NbZr3 (Pmm2); PET-OMAD-S (machine-learned potential); enthalpy of formation: 0.1 eV per atom
Ba2PtAu (Amm2); PET-OMat-S (machine-learned potential); enthalpy of formation: -0.7 eV per atom
ZrTi3Zn2N2 (Pm); optPBE-vdW; enthalpy of formation: -1.1 eV per atom
SnPbGe2 (P-4m2); PBEsol; enthalpy of formation: 0.2 eV per atom
ordered Ba<sub>0.8</sub>Ca<sub>0.2</sub>S (R-3m); HSE06; enthalpy of formation: -2.3 eV per atom
BaPd<sub>4</sub>O<sub>8</sub> (barium palladium oxide) (R-3m); PBEsol; enthalpy of formation: -0.8 eV per atom
Ba<sub>4</sub>BiSbO<sub>8</sub> (Cmmm); SevenNet-0+D3(BJ) (machine-learned potential); enthalpy of formation: -2.3 eV per atom
Y<sub>3</sub>AlN (yttrium aluminum nitride) (Pm-3m); r²SCAN; enthalpy of formation: -1.1 eV per atom
AlInAsSb (R3m); PET-OMAD-S (machine-learned potential); enthalpy of formation: -0.2 eV per atom
SrCa<sub>2</sub>NAs (P4/mmm); LDA; enthalpy of formation: -1.2 eV per atom
Ag<sub>4</sub>Si (silver silicide) (I-42m); LDA; enthalpy of formation: 0.1 eV per atom
Mo<sub>2</sub>CSi (Imm2); vdW-DF2; enthalpy of formation: 0.3 eV per atom
intermetallic SrMgCu<sub>2</sub> (R-3m); BLYP; enthalpy of formation: -0.3 eV per atom
ordered Ba<sub>0.5</sub>Sr<sub>0.5</sub>O<sub>2</sub> (Pmmn), superlattice with a 2 + 2 repeat; r²SCAN; enthalpy of formation: -2.0 eV per atom
ordered Sc<sub>2</sub>Se<sub>2.5</sub>S<sub>0.5</sub> (Pm); PBEsol; enthalpy of formation: -1.7 eV per atom
intermetallic SrNi<sub>2</sub>In<sub>3</sub> (P6/mmm); WC; enthalpy of formation: -0.3 eV per atom
RbSnScF<sub>6</sub> (rubidium tin scandium fluoride) (P1); r²SCAN (remark: doubtful); enthalpy of formation: -3.4 eV per atom
Zn<sub>2</sub>AgInTe<sub>4</sub> (zinc silver indium telluride) (I-42m); r²SCAN+D4; enthalpy of formation: -0.4 eV per atom
intermetallic Sr<sub>2</sub>Pd (I4/mmm); r²SCAN+SOC; enthalpy of formation: -0.4 eV per atom
ordered Ba<sub>0.5</sub>Sr<sub>0.5</sub>Mg<sub>2</sub> (Imm2); PBEsol; enthalpy of formation: 0.0 eV per atom
Sr2CoCu (R3m); MACE-MPA-0 (machine-learned potential); enthalpy of formation: 0.1 eV per atom
CaScNi2Al4 (Amm2); HSE06 (remark: doubtful: it includes the strain energy of another functional's geometry); enthalpy of formation: -0.6 eV per atom
BaSrZn2In2 (P-3m1); PBEsol; enthalpy of formation: -0.3 eV per atom
LiBa<sub>4</sub>AuC<sub>2</sub>O<sub>10</sub> (I-42m); HSE06; enthalpy of formation: -2.1 eV per atom